First-principles data

Crystal & System & Theory & Result \\
\hline
Ti substituting for Al at the Σ3 (112)[1-10] symmetric tilt grain boundary in L12 Al3Sc & most stable site, one solute atom per 1.64 nm² & r2SCAN & shortest Ti-Al distance from the solute 2.79 Å; shortest Ti-Sc distance from the solute 2.98 Å; Bader charge of the Ti solute 0.74 e; Hirshfeld magnetic moment of the Ti solute 0.00 μB; Voronoi volume of the Ti solute 18.8 Å³ \\
Ti_Al substitutional defect at the Σ5 (310)[001] symmetric tilt GB in CuAl2 (θ) & most stable solute configuration, Γ = 1/0.91 atoms/nm² & r2SCAN & shortest Ti-Al distance from the solute 2.71 Å; shortest Ti-Cu distance from the solute 2.93 Å; Bader charge of the Ti solute 1.09 e; Voronoi volume of the Ti solute 17.3 Å³ \\
Ir-substituting Ti at the [001] symmetric tilt Σ5 (310) grain boundary in CsCl-type IrAl & most stable solute configuration, Γ = 1/0.85 atoms/nm² & r2SCAN & shortest Ti-Al distance from the solute 2.71 Å; shortest Ti-Ir distance from the solute 2.79 Å; Bader charge of the Ti solute 1.20 e; Hirshfeld magnetic moment of the Ti solute 0.78 μB; Voronoi volume of the Ti solute 16.5 Å³ \\